Simulation summary

Formula; Space group; Case; Functional; Remark; Result; experiment
Ti2Pd2GaSb; I-42d; niobium at the titanium position, with 12.5% niobium; r²SCAN; -; "lattice parameter along the a axis 6.076 Å; cell parameter along the c axis 12.14 Å; average distance from the dopant site to its 10 nearest neighbors 2.882 Å; volume change per atom 0.465 %"; -
Au4AlP10; R3m; -; r²SCAN; -; N(E) within ~0.4 eV of EF 0.213 states/eV per atom; -
Zr2CoGe2; C2/m; -; SevenNet-0 (machine-learned potential); -; formation energy per atom -0.8 eV/atom; -
MnSe2O5; C2/c; neutral manganese vacancy, 32-atom supercell; optPBE-vdW; -; "total magnetic moment per cell 13 μ_B; highest spin magnetic moment among all atomic sites 4.448 μ_B"; -
(110) Hf2FePtSb2 surface; I-42d; slab thickness = 10.9 Å; HSE06; -; calculated electronic band gap 0.5 eV; -
Ba4La4SbAs3; Amm2; -; r²SCAN; -; average bond length from As to its 9 closest atoms 3.417 Å; -
HfCl2Br2; P2/c; selenium at the bromine position, on 1 of 12 sublattice sites; r²SCAN+D3(BJ); -; "total magnetic moment per cell 1 μ_B; highest spin magnetic moment among all atomic sites 0.573 μ_B"; -
GaI2; C2/m; neutral Ga vacancy, 24-atom cell; HISS; -; "calculated largest Eg near the Fermi energy 1.698 eV; highest spin magnetic moment among all atomic sites 0.175 μ_B"; -
Pt3SO3; R-3c; -; r²SCAN; doubtful: the cell and its end members may not have kept one structure; ΔE_mix vs. Pm-3n Pt3O4 and Pm-3n Pt3S4 53.74 meV atom⁻¹; -
TaNbMo2C2; P3m1; neutral molybdenum vacancy (site 2 of 2), 24-atom supercell; rev-vdW-DF2; -; N(E) within ~0.4 eV of EF 0.441 states/eV per atom; -
NbGe2; P6422; (0001) surface, 11.3 Å film; r²SCAN; -; calculated electronic band gap 0.0 eV; bulk NbGe2 (CrSi2 type, P6222): band gap 0 eV (metallic, no gap)
Fr2CdTe2; Ibam; indium at the cadmium position, on 1 of 6 sublattice sites; r²SCAN+D3(BJ); -; "total magnetic moment per cell 1 μ_B; highest spin magnetic moment among all atomic sites 0.203 μ_B"; -
Ti3Nb3Ge2Si; P31m; neutral titanium vacancy, vs. pure elements, 27 atoms/cell; r²SCAN; -; E_form 1.8 eV; -
(11-20) Y2CF2 surface; P-3m1; slab thickness = 9.1 Å; HSE06; -; calculated electronic band gap 1.6 eV; -
(100) BaPd2Sb2 surface; P4/nmm; slab thickness = 7.1 Å; PBEsol; -; N(E) within ~0.2 eV of EF 0.703 states/eV per atom; -
(100) Ca4GeS5 surface; I4; slab thickness = 13.3 Å; r²SCAN; -; ionization potential 4.5 eV; -
ordered HfAs0.5P0.5; R3m; scandium at the hafnium position (site 2 of 2), on 1 of 26 sublattice sites; optB86b-vdW; -; N(E) within ~0.4 eV of EF 0.222 states/eV per atom; -
Cu3AsS4; P-43m; lithium at the arsenic position, on 1 of 8 sublattice sites; SCAN+rVV10; doubtful: it includes the strain energy of another functional's geometry; substitution energy E_sub -1.0 eV; -
Ca4N2ClI; R-3m; oxygen at the nitrogen position, on 1 of 8 sublattice sites; r²SCAN+D3(BJ); -; "calculated largest Eg near the Fermi energy 2.507 eV; calculated E_LUMO − E_HOMO 0.000 eV"; -
SrCaNb2O6; I-42m; Bi substituting for Ca, 1 in 4; optB88-vdW; doubtful: it includes the strain energy of another functional's geometry; substitution energy E_sub 6.0 eV; -
Sr4PSbI2; P2/m; -; HSE06; -; bulk modulus B 26 GPa; -
orthorhombic BaTiO3; -; arsenic at the oxygen position (next to 2 Ti), on 1 of 24 sublattice sites; HSE06; doubtful: the cells may differ in a second way, such as a distortion that only some of them made, so their differences needn't come from the stated change; "lattice parameter along the a axis 4.042 Å; b-axis length 5.802 Å; cell parameter along the c axis 5.890 Å"; -
Ba2BiTaO6; R-3; La substituting for Ta, 1 in 4; r²SCAN; -; "lattice parameter along the a axis 6.134 Å; cell parameter along the c axis 14.89 Å; average distance from the dopant site to its 6 nearest neighbors 2.303 Å; volume change per atom 2.531 %"; -
CaMgAgGa; F-43m; (110) surface, 4.9 Å film; vdW-DF3-opt2; -; work function φ 3.3 eV; -
HgTl2SnI4; C2/m; (010) surface, 11.6 Å film; TASK; -; EA 2.8 eV; -
TaSi2; P3212; -; mBEEF; -; N(E) within ~0.4 eV of EF 0.292 states/eV per atom; -
Mo2GaC MAX phase; P63/mmc; Sn substituting for Mo, 1 in 16; r²SCAN; -; "lattice parameter along the a axis 3.071 Å; cell parameter along the c axis 13.23 Å; average distance from the dopant site to its 3 nearest neighbors 2.486 Å; volume change per atom 2.094 %"; -
TiTaNb2N4; P4mm; neutral Ti vacancy, 32-atom cell; r²SCAN; -; "mean outward displacement of first-shell atoms from the defect site 0.051 Å; maximum atomic displacement in the host lattice 0.193 Å"; -
BaZrAs2O8; P-3; tin at the arsenic position, on 1 of 6 sublattice sites; HSE06; doubtful; calculated largest Eg near the Fermi energy 2.951 eV; -
Mo2W2ReS9Te; Cm; -; rVV10; -; magnetization M 0.0 μB per atom; -
(101) Rh5Al surface; P4/mmm; slab thickness = 10.6 Å; r²SCAN; -; "mean nearest-neighbour (NN) spacing 2.556 Å; z_max − z_min of the slab's atomic positions 9.672 Å; min. internuclear distance 2.462 Å"; -
Be2Mg4TeSe2S3; Cm; -; PBEsol; -; average volume per atom 22 Å^3/atom; -